First-principles data

K2NiF4-type CoO4Sr2 by r²SCAN (remark: the magnetic order is undecided) => net magnetic moment μ 0.00 Bohr magnetons per atom
Ba8CaZn7As8F8 in I-4m2 by r2SCANh => net magnetic moment μ 0.00 Bohr magnetons per atom
tetragonal Nb7Re in I4/mmm by r²SCAN => net magnetic moment μ 0.00 Bohr magnetons per atom
Zr3GaC4 in Pm-3m by r²SCAN => net magnetic moment μ 0.00 Bohr magnetons per atom
monoclinic CuO8W2Y in P2/c by HSE => net magnetic moment μ 0.00 Bohr magnetons per atom
K2Pd3P2 in P21/c by r²SCAN => net magnetic moment μ 0.00 Bohr magnetons per atom
cubic CeP12Ru4 in Im-3 by r²SCAN (remark: the magnetic order is undecided) => net magnetic moment μ 0.00 Bohr magnetons per atom
Nb2B in P-3m1 by r²SCAN => net magnetic moment μ 0.00 Bohr magnetons per atom
tetragonal Se2W5 in I4/mmm by r2SCAN+rVV10 => net magnetic moment μ 0.00 Bohr magnetons per atom
RuO3 in P6322 by r²SCAN => net magnetic moment μ 0.00 Bohr magnetons per atom
hexagonal Fe3GeZr2 in P63/mmc by GGA-PBEsol (remark: the magnetic order is undecided) => net magnetic moment μ 0.66 Bohr magnetons per atom
Li2ReBr6 in C2/m by r2SCAN+rVV10 => net magnetic moment μ 0.00 Bohr magnetons per atom
monoclinic O3Rb3Y in C2/m by r²SCAN => net magnetic moment μ 0.00 Bohr magnetons per atom
rhombohedral Bi3InS6 in R3m by r2SCAN+rVV10 => net magnetic moment μ 0.00 Bohr magnetons per atom
monoclinic OSc3Zr in Cm by r2SCAN+rVV10 => net magnetic moment μ 0.00 Bohr magnetons per atom
hexagonal Au2Ga2Sn in P63/mmc by r²SCAN => net magnetic moment μ 0.00 Bohr magnetons per atom
orthorhombic B4Mn2W in Immm by r²SCAN => net magnetic moment μ 0.60 Bohr magnetons per atom
monoclinic In12S36ScY11 in Pm by HSE06+D3 => net magnetic moment μ 0.00 Bohr magnetons per atom
HfNbB2 in Amm2 by r2SCAN+rVV10 => net magnetic moment μ 0.00 Bohr magnetons per atom
full-Heusler PbPd2Y by r²SCAN => net magnetic moment μ 0.00 Bohr magnetons per atom
trigonal Nb4O15Sr5 in P-3c1 by r2SCAN+rVV10 => net magnetic moment μ 0.00 Bohr magnetons per atom
monoclinic Ba2GeO5Pb in P21 by r²SCAN => net magnetic moment μ 0.00 Bohr magnetons per atom
rhombohedral C2TiV in R-3m by r²SCAN => net magnetic moment μ 0.00 Bohr magnetons per atom
Ba8HfTi7O24 in I4mm by HSE => net magnetic moment μ 0.00 Bohr magnetons per atom